Computed values

bilayer α-In$_{2}$Se$_{3}$ with oppositely polarized layers (tetrahedral sides outward) sliding from AbBcA BaCcB into AbBcA CbAaC registry, at -4% biaxial strain, sites lettered from the bottom, anions in capitals by optB86b-vdW (remark: not checked against measurements; a layer's own planes slip at some shifts, so it may keep its form only by symmetry; sensitive to the choice of valence shells; a change to the β form may be easier than sliding) => interlayer slip barrier 18.36 meV per unit cell, sliding energy barrier per unit area 1.405 meV/Å²
antiparallel bilayer of SnS2 on H-MoTe2 sliding from AbA BaC to AbA CbA stacking, sites lettered from the bottom, anions in capitals, strained to a common lattice by r2SCAN+rVV10 (remark: not checked against measurements) => energy barrier along the sliding pathway from the AbA BaC-stacked structure 23.20 meV per unit cell, sliding barrier per area (initial stacking AbA BaC) 2.076 meV/Å², sliding barrier (out of AbA CbA stacking) 12.78 meV per unit cell, maximum shear stress along the interlayer sliding path out of AbA BaC 467 MPa
parallel bilayer of MgCl2 on H-MoTe2 sliding from AbA BcA to AbA CaB stacking, sites lettered from the bottom, anions in capitals, strained to a common lattice by r2SCAN+rVV10 (remark: not checked against measurements) => sliding barrier (out of AbA BcA stacking) 13.24 meV per unit cell, sliding barrier per area (out of AbA BcA stacking) 1.205 meV/Å², energy barrier along the sliding pathway from the AbA CaB-stacked structure 5.97 meV per unit cell, peak interlayer shear stress (out of AbA BcA stacking) 265 MPa
180°-twisted (antiparallel) PtS$_{2}$ bilayer whose stacking slides from AbC AcB to AbC BaC, under a vertical pressure of 4 GPa, sites lettered from the bottom, anions in capitals by optB86b-vdW (remark: not checked against measurements; sensitive to the choice of valence shells) => interlayer slip barrier 56.91 meV per unit cell, sliding energy barrier per unit area 5.232 meV/Å², maximum lateral force per unit area during interlayer sliding 1275 MPa
parallel-stacked bilayer WSe$_{2}$ along the AbA BcB → AbA CaC sliding path, under a vertical pressure of 2 GPa, sites lettered from the bottom, anions in capitals by rev-vdW-DF2 (remark: not checked against measurements; sensitive to the choice of valence shells) => interlayer slip barrier 29.48 meV per unit cell, sliding energy barrier per unit area 3.128 meV/Å², maximum lateral force per unit area during interlayer sliding 827 MPa
parallel-aligned 2L InSe under interlayer sliding from AbbA-BccB to AbbA-CaaC stacking, under a vertical pressure of 0.5 GPa, sites lettered from the bottom, anions in capitals by optB86b-vdW (remark: not checked against measurements; sensitive to the choice of valence shells) => interlayer slip barrier 26.04 meV per unit cell, sliding energy barrier per unit area 1.859 meV/Å², maximum lateral force per unit area during interlayer sliding 402 MPa
an antiparallel bilayer of HfSe2 sliding from AbC AcB to AbC BaC stacking, under a vertical pressure of 2 GPa, sites lettered from the bottom, anions in capitals by rev-vdW-DF2 (remark: not checked against measurements; sensitive to the choice of valence shells) => interlayer slip barrier 25.27 meV per unit cell, sliding energy barrier per unit area 2.092 meV/Å², maximum lateral force per unit area during interlayer sliding 487 MPa
a parallel bilayer of BN sliding from Ab Bc to Ab Ca stacking, under a vertical pressure of 8 GPa, sites lettered from the bottom, anions in capitals by optB86b-vdW (remark: not checked against measurements; sensitive to the choice of valence shells) => interlayer slip barrier 13.64 meV per unit cell, sliding energy barrier per unit area 2.500 meV/Å², maximum lateral force per unit area during interlayer sliding 856 MPa
an antiparallel bilayer of HfS2 sliding from AbC AcB to AbC BaC stacking, under a vertical pressure of 2 GPa, sites lettered from the bottom, anions in capitals by rev-vdW-DF2 (remark: not checked against measurements; sensitive to the choice of valence shells) => interlayer slip barrier 22.57 meV per unit cell, sliding energy barrier per unit area 1.992 meV/Å², maximum lateral force per unit area during interlayer sliding 478 MPa
parallel bilayer of Bi2Se3 on InSe sliding from AbbA BcAbC to AbbA CaBcA stacking, sites lettered from the bottom, anions in capitals, strained to a common lattice by r2SCAN+rVV10 (remark: not checked against measurements) => sliding barrier (out of AbbA CaBcA stacking) 22.46 meV per unit cell, sliding barrier per area (out of AbbA CaBcA stacking) 1.564 meV/Å², sliding barrier (out of AbbA BcAbC stacking) 20.27 meV per unit cell, peak interlayer shear stress (out of AbbA CaBcA stacking) 332 MPa
a bilayer of α-In2Se3-type Ga2S3 (fourfold side down) on α-In2Se3-type Ga2S3 (fourfold side up) sliding from AcBbA BaAcB to AcBbA CbBaC stacking, sites lettered from the bottom, anions in capitals by r2SCAN+rVV10 (remark: not checked against measurements; a change to the β form may be easier than sliding) => sliding barrier (out of AcBbA BaAcB stacking) 15.01 meV per unit cell, sliding barrier per area (out of AcBbA BaAcB stacking) 1.343 meV/Å², sliding barrier (out of AcBbA CbBaC stacking) 13.29 meV per unit cell
a parallel bilayer of SnSe2 on HfSe2 sliding from AbC AbC to AbC BcA stacking, sites lettered from the bottom, anions in capitals, strained to a common lattice by r2SCAN+rVV10 (remark: not checked against measurements) => sliding barrier (out of AbC AbC stacking) 22.03 meV per unit cell, sliding barrier per area (out of AbC AbC stacking) 1.780 meV/Å², sliding barrier (out of AbC BcA stacking) 8.07 meV per unit cell, peak interlayer shear stress (out of AbC AbC stacking) 357 MPa
a parallel bilayer of CdBr2 on InSe sliding from AbbA BcA to AbbA CaB stacking, sites lettered from the bottom, anions in capitals, strained to a common lattice by r2SCAN+rVV10 (remark: not checked against measurements) => sliding barrier (out of AbbA BcA stacking) 15.49 meV per unit cell, sliding barrier per area (out of AbbA BcA stacking) 1.123 meV/Å², sliding barrier (out of AbbA CaB stacking) 15.41 meV per unit cell, peak interlayer shear stress (out of AbbA BcA stacking) 240 MPa
anti-aligned SnS$_{2}$-on-ZrS$_{2}$ bilayer under in-plane interlayer translation from the AbC AcB to the AbC BaC registry, sites lettered from the bottom, anions in capitals, strained to a common lattice by r2SCAN+rVV10 (remark: not checked against measurements) => sliding barrier (out of AbC AcB stacking) 20.14 meV per unit cell, sliding barrier per area (out of AbC AcB stacking) 1.731 meV/Å², sliding barrier (out of AbC BaC stacking) 8.23 meV per unit cell, peak interlayer shear stress (out of AbC AcB stacking) 373 MPa
antiparallel bilayer of GaS on H-MoTe2 sliding from AbA BaaB to AbA CbbC stacking, sites lettered from the bottom, anions in capitals, strained to a common lattice by r2SCAN+rVV10 (remark: not checked against measurements) => sliding barrier (out of AbA BaaB stacking) 20.34 meV per unit cell, sliding barrier per area (out of AbA BaaB stacking) 1.857 meV/Å², sliding barrier (out of AbA CbbC stacking) 6.87 meV per unit cell
parallel-stacked bilayer MoSe$_{2}$ along the AbA BcB → AbA CaC sliding path, under a vertical pressure of 0.5 GPa, sites lettered from the bottom, anions in capitals by optB86b-vdW (remark: not checked against measurements; sensitive to the choice of valence shells) => interlayer slip barrier 20.23 meV per unit cell, sliding energy barrier per unit area 2.157 meV/Å², maximum lateral force per unit area during interlayer sliding 574 MPa
parallel bilayer of CdI2-type PbCl2 on InSe sliding from AbbA BcA to AbbA CaB stacking, sites lettered from the bottom, anions in capitals, strained to a common lattice by r2SCAN+rVV10 (remark: not checked against measurements) => sliding barrier (out of AbbA CaB stacking) 22.04 meV per unit cell, sliding barrier per area (out of AbbA CaB stacking) 1.536 meV/Å², sliding barrier (out of AbbA BcA stacking) 15.46 meV per unit cell, peak interlayer shear stress (out of AbbA CaB stacking) 325 MPa
parallel-stacked bilayer MoS$_{2}$ along the AbA BcB → AbA CaC sliding path, under a vertical pressure of 1 GPa, sites lettered from the bottom, anions in capitals by rev-vdW-DF2 (remark: not checked against measurements; sensitive to the choice of valence shells) => interlayer slip barrier 22.40 meV per unit cell, sliding energy barrier per unit area 2.585 meV/Å², maximum lateral force per unit area during interlayer sliding 715 MPa
a bilayer of α-In2Se3-type Ga2Se3 (fourfold side down) on α-In2Se3-type Ga2Se3 (fourfold side up) sliding from AcBbA BaAcB to AcBbA CbBaC stacking, sites lettered from the bottom, anions in capitals by optB86b-vdW (remark: not checked against measurements; sensitive to the choice of valence shells; a change to the β form may be easier than sliding) => sliding barrier (out of AcBbA CbBaC stacking) 19.23 meV per unit cell, sliding barrier per area (out of AcBbA CbBaC stacking) 1.537 meV/Å², sliding barrier (out of AcBbA BaAcB stacking) 13.03 meV per unit cell
antiparallel bilayer of SnSe2 on GaSe sliding from AbbA BaC to AbbA CbA stacking, sites lettered from the bottom, anions in capitals, strained to a common lattice by r2SCAN+rVV10 (remark: not checked against measurements) => sliding barrier (out of AbbA CbA stacking) 16.50 meV per unit cell, sliding barrier per area (out of AbbA CbA stacking) 1.333 meV/Å², sliding barrier (out of AbbA BaC stacking) 13.86 meV per unit cell